First-principles data

Compound  Symmetry  Method  Result
Ti4AlSn  C2/m  r2SCAN  field gradient Vzz (Al) 1.52 ×10²¹ V/m²; field gradient's asymmetry (Al) 0.08; quadrupole coupling size (Al) 5.40 MHz; highest NQR line (Al) 1.62 MHz; field gradient Vzz (Sn) 13.4 ×10²¹ V/m²; field gradient's asymmetry (Sn) 0.11
CsScInCl6  P312  r2SCAN+rVV10  formation energy -2.01 eV/atom
Pt5Cu7  C222  r2SCAN  resistivity times mean free path along worst axis 22.8 ×10⁻¹⁶ Ω m²
MgRh  C2/m  r2SCAN  plasma frequency 4.54 eV; rms Fermi velocity 6.05 ×10⁵ m/s; resistivity times mean free path 15.5 ×10⁻¹⁶ Ω m²; lowest plasma frequency 3.44 eV; highest plasma frequency 5.50 eV; resistivity times mean free path along best axis 10.4 ×10⁻¹⁶ Ω m²